Simulation summary

crystal & symmetry & system & functional & calculated band gap [eV] \\
\hline
trigonal AsIn$_{3}$PSb & P3m1 & (11$\bar{2}$0) surface, film 8.7 angstroms in thickness & HSE06 hybrid DFT & 1.54 \\